Calculated properties

Calculations on orthorhombic CoTeO3 [Pnma, orthorhombic] with r²SCAN+rVV10 (remark: not the ground state) yield a max. atomic spin moment ms of 2.645 μ_B.
Calculations on a (110) slab of cubic Al2MnV [F-43m, cubic] (t_film = 12.4 Å) with r2SCAN (remark: doubtful) yield a max. atomic spin moment ms of 3.380 μ_B.
Calculations on a (110) slab of monoclinic ZrMnSrN3 [P21/m, monoclinic] (t_film = 9.0 Å) with vdW-DF2 yield a max. atomic spin moment ms of 1.731 μ_B.
With PBEsol+SOC, we obtain for diaboleite (H4Pb2CuO4Cl2) a max. atomic spin moment ms of 0.605 μ_B and a maximum absolute m_orb over all atomic sites of 0.125 μ_B.
With HISS, we obtain for a Cl-on-O substitution (site 2 of 3) in monoclinic WLa2O6 [P21/c, monoclinic] (8.33% Cl substitution) (remark: doubtful: differences from other cells or methods may come from unequal k-meshes, smearings or other settings) a max. atomic spin moment ms of 0.401 μ_B.
Calculations on an atomically thin sheet of tetragonal NpOI [P4/nmm, tetragonal] (1L) with r²SCAN+D3(BJ) yield a max. atomic spin moment ms of 3.356 μ_B.
Calculations on a neutral Mo-on-Li antisite defect in monoclinic MoLi2OF5 [Cm, monoclinic] (27-atom simulation cell) with r²SCAN+rVV10 (remark: doubtful: differences from other cells or methods may come from unequal k-meshes, smearings or other settings) yield a max. atomic spin moment ms of 1.692 μ_B.
With PBEsol+D3(BJ), we obtain for a neutral As vacancy (next to 1 B) in Ga2B4As3Sb3 [P3m1] (36-atom cell) a max. atomic spin moment ms of 0.483 μ_B.
Calculations on a Lu-on-Ba substitution in triclinic RuLaBa2O6 [P-1, triclinic] (12.5% Lu substitution) with r2SCAN (remark: not the ground state; doubtful: differences from other cells or methods may come from unequal k-meshes, smearings or other settings) yield a max. atomic spin moment ms of 1.772 μ_B.
With LDA, we obtain for cubic RuTiSr2O6 [Fm-3m, cubic] a max. atomic spin moment ms of 0.000 μ_B.
Calculations on monoclinic UNa2S3 [C2/m, monoclinic] with HSE06 yield a max. atomic spin moment ms of 1.905 μ_B.
Calculations on a Cr-on-Ga substitution in alpha-GaAgO2 (14.3% Cr substitution) with r2SCAN (remark: doubtful: two programs disagree under PBEsol) yield a max. atomic spin moment ms of 2.877 μ_B.
With r2SCAN, we obtain for the neutral Sr vacancy (23-fold site) in trigonal VSr3Si2O8 [P-3m1, trigonal] (42-atom simulation cell) (remark: doubtful: the cell's symmetry or starting geometry may have kept it from a lower structure) a max. atomic spin moment ms of 1.892 μ_B.
Calculations on Cd2CoAs2O8 [P-1] with HSEsol yield a max. atomic spin moment ms of 2.709 μ_B.
Calculations on an atomically thin sheet of CuB2C8N8 with LDA yield a max. atomic spin moment ms of 0.649 μ_B.
With HSE06, we obtain for a (010) slab of monoclinic MnAgO2 [C2/m, monoclinic] (t_film = 8.6 Å) (remark: not the ground state) a max. atomic spin moment ms of 3.591 μ_B.